## Q³ α-cristobalite SiO2(101) surface (4.9 SiOH nm⁻²), band of the antisymmetric C-H stretch of CH3 bonded to two Al (the higher in wavenumber of 2 such; one mode per cell) at the reacting site after the step O-SiMe3* + Al2Me6 → O-Al2Me5* + SiMe4 (earlier: SiMe3(NMe2) binds at O-H and loses NMe2 as HNMe2), computational cell 1.6 nm² in area
rev-vdW-DF2 results
remark: not checked against measurements; the product may have lower forms
infrared intensity (per cell, field normal to the surface): 0.0 km/mol

## the gas-phase protolysis WBr4I + HI → WBr3I2 + HBr
transition-state theory with Eckart tunneling on r2SCAN-D4//ωB97X-D3(BJ) results
remark: the same calculation in ωB97M-V missed its lab check on rates; strong spin-orbit coupling is left out
log10 of the rate constant in cm³ molecule⁻¹ s⁻¹ (100 °C, high-pressure limit): -15.7
log10 of the rate constant in cm³ molecule⁻¹ s⁻¹ (200 °C, high-pressure limit): -15.3
log10 of the rate constant in cm³ molecule⁻¹ s⁻¹ (300 °C, high-pressure limit): -15.0
log10 of the rate constant in cm³ molecule⁻¹ s⁻¹ (400 °C, high-pressure limit): -14.8

## cubic indium(III) oxide, pair made of In-site Mg and In-site Si (Mg_In–Si_In), charge 0, C1 symmetry, local vibrational mode: the highest of 6 found about its light atoms, mainly a stretch of O-Si
HSE06 at r2SCAN's lattice results
remark: its lab check passed, but had no case like this; the structure may be metastable in r2SCAN; further local modes may be missing
harmonic wavenumber: 813 cm-1

## F out-diffusion at Si-terminated PtSi(011), b<a<c axes, the most weakly bound of 4 adsorbed F atoms per cell (5.1 atoms/nm²), the others staying on the surface, from the minimum-energy site in the 2.37–4.73 Å depth range to the minimum-energy site in the 0–2.37 Å depth range
rev-vdW-DF2 + harmonic transition-state theory results
remark: not checked against measurements
log10 of the rate constant in s⁻¹ (200 °C): -0.4
log10 of the rate constant in s⁻¹ (300 °C): 1.9
log10 of the rate constant in s⁻¹ (400 °C): 3.5

## near-interface Si dangling bond (three N neighbours) with an extra O, Si3N4 on polar-face Al0.25Ga0.75N, 1.0 Å into amorphous Si3N4 from interface 2 (N face, (000-1), of Al0.25Ga0.75N)
HISS results
remark: one site in one model; shallow levels aren't counted; a lower structure may be missing; the passivant also bonds to other atoms; its rebonding leaves an atom further out short of a bond
stable charge with the Fermi level at the VBM of Al0.25Ga0.75N: 1 e
stable charge with the Fermi level at the CBM of Al0.25Ga0.75N: -1 e

## monoclinic zirconium dioxide, Zr-site Mo (Mo_Zr), charge +1, spin 1/2, about C1 symmetry, nucleus: Zr with 7 O at 2.05 to 2.27 Å, 3.43 Å from the atom with the most spin
PBEsol on HSE06 geometries results
remark: not checked against measurements
quadrupole coupling eQVzz/h of ⁹¹Zr: -26.3 MHz

## formation of Al(CH3)2* and H* from AlH(CH3)2* on the Al/Sc-terminated Al3Sc(111) slab with N(CH3)2 preadsorbed at a surface density of 4.3 nm⁻², slab area 1.16 × 10⁻¹⁴ cm² per cell
optB88-vdW//rev-vdW-DF2 results
remark: the same calculation in rev-vdW-DF2 missed its lab check on clean surfaces' barriers; it binds differently on the clean surface
energy of the transition state less that on the clean surface, both relative to the gas: 0.20 eV

## Ge self-diffusion along the Σ9 (221)[1-10] symmetric tilt grain boundary in diamond-cubic Ge, net charge 0 e
DFT (r2SCAN) results
remark: not checked against measurements
migration barrier of the Ge vacancy (along [1-10]): 0.33 eV
migration barrier of the Ge vacancy (along [11-4]): 0.52 eV
migration barrier of the Ge self-interstitial (along [11-4]): 1.13 eV

## cubic iron (Fe) (Im-3m), cleavage through a sheet of interstitial H in the (110) plane, 4.55 H atoms/nm² (1 per 4 primitive surface cells), charge-neutral supercell, cleaved between atomic layers 1.97 Å apart, H on the relaxed cleavage surface
DFT (PBEsol) results
work function (of the face with H): 4.95 eV

## antimony cluster (n = 3) on a bare TaC(100) substrate, lowest-energy structure found, unreacted with the surface
RPBE results
remark: the same calculation in r2SCAN+rVV10 missed its lab check
binding energy per atom against isolated adatoms (positive if bound): -0.26 eV
energy to detach one atom as an isolated adatom: 0.01 eV
binding energy per atom against free atoms (positive if bound): 2.36 eV

## tetragonal ordered Mg0.5Zn0.5Se (P-4m2), Zn-site Re (Re_Zn), ordered alloy, Δμ_Re = 0 eV and Δμ_Zn = 0 eV relative to the elemental phases
r2SCAN+rVV10 with HSE06 band edges results
remark: an unsure finite-size correction; not checked against measurements
formation energy with Fermi level at valence band top (charge +3): 2.10 eV

## fully hydrogen-passivated diamond(111) surface, one H on every top C, C atom (in C6H18HfN3; bonded to 3 H and N; one of 6 alike) of the adsorbed product of the step C-H* + Hf(NMe2)4 → C-Hf(NMe2)3* + HNMe2, coverage 1.14 × 10¹⁴ cm⁻²
HSE06 ΔSCF on r2SCAN+rVV10 geometries results
remark: not checked against measurements; the product may have lower forms
core-level C 1s binding-energy shift (relative to C bonded to 3 H and N in gaseous Hf(NMe2)4, a mean over 8 such atoms): -0.61 eV